When Hf$_{2}$RuPdP$_{2}$ [P$\bar{4}$m2] is calculated with PET-OMat-S (machine-learned potential) (remark: without LO-TO splitting), the top optical phonon is 295 cm-1.
We ran HSE on K$_{2}$GeI$_{6}$ [I4/m] and found that its calculated band gap is 0.88 eV.
When Nb$_{6}$MnTl [Pm$\bar{3}$] is calculated with GGA-PBEsol, the calculated band gap is 0.00 eV.
When Hf$_{5}$C$_{4}$Se [R$\bar{3}$m] is calculated with OFR2 (remark: doubtful: it includes the strain energy of another functional's geometry), the energy of formation is -1.17 eV/atom.
When Co$_{2}$RuNi$_{2}$Al$_{5}$ [P4mm] is calculated with SevenNet-l3i5 (machine-learned potential), the volume is 12.3 Å³/atom.
We ran GFN1-xTB (tight binding) on W$_{2}$NbS$_{5}$Te [P3m1] and found that its elastic constant C33 is 122.4 GPa, its elastic constant C44 is 6.91 GPa and its Poisson's ratio (Hill average) is 0.313.
When MnB$_{4}$ [Immm] (+1.5% shear strain between [001] and [100]) is calculated with r²SCAN, the density of states within about 0.2 eV of the Fermi level is 0.099 states/eV per atom, the spin polarisation near the Fermi level is -21.25 %, the largest spin moment on one atom is 0.716 μB, the energy relative to the unstrained cell is 1.272 meV/atom and the shear stress is 3.729 GPa.
We ran EAM (force field) on Ta$_{6}$Pd$_{7}$ [R$\bar{3}$m] and found that its shear modulus (Hill average) is 47.16 GPa, its Young's modulus (Hill average) is 131.3 GPa, its elastic constant C11 is 284.1 GPa, its elastic constant C12 is 169.9 GPa, its elastic constant C13 is 158.1 GPa and its elastic constant C33 is 279.6 GPa.
When Co$_{6}$BGa$_{2}$ [P$\bar{6}$2m] (no spin) is calculated with LDA (remark: doubtful: it includes the strain energy of another functional's geometry), the energy relative to the ferromagnetic start is 27.31 meV per Co atom.
When Rb2Ag2HfO4 [C222] is calculated with GW (G0W0@HSE06), the calculated smallest direct gap is 3.473 eV.
When Al$_{6}$NP$_{4}$As [P3m1] is calculated with HSE, the volume is 19.1 Å³/atom.
When Au5PS4Cl2 [Cm] is calculated with GGA-PBEsol, the energy of formation is -0.06 eV/atom.
When ZrAgSb [Pnma] is calculated with r²SCAN, the lowest optical phonon at the zone centre (negative if imaginary) is 45.81 cm⁻¹.
We ran r2SCAN+SOC on Zr4Ir4Si3Ge [Pm] (-3% uniaxial strain along [100]) and found that its density of states within about 0.4 eV of the Fermi level is 0.516 states/eV per atom.
We ran PET-OMat-S (machine-learned potential) on Hf$_{4}$CoNi$_{3}$Ge$_{4}$ [I$\bar{4}$2m] (-1% biaxial strain in the (001) plane) and found that its energy relative to the unstrained cell is 1.853 meV/atom and its mean in-plane stress, positive in tension is -1.981 GPa.
When ordered Ta$_{0.8}$Nb$_{0.2}$Mo [P4/mmm] is calculated with LDA, the density of states within about 0.2 eV of the Fermi level is 0.650 states/eV per atom.